First-principles data

According to HISS, InPd2F8 (space group C2/m) (+1% uniaxial deformation along [010], cell otherwise fixed) has a calculated Eg of 0.00 eV.
At the HISS level, ordered Zr0.5Hf0.5N (space group Pmma) shows a calculated Eg of 0.00 eV.
At the HSE06 level, high-temperature lanthanum borate shows a calculated Eg of 6.33 eV.
At the HSE06+D3(BJ) level, SnHfSe4 (space group P-3m1) (2/2 superlattice) shows a calculated Eg of 1.17 eV.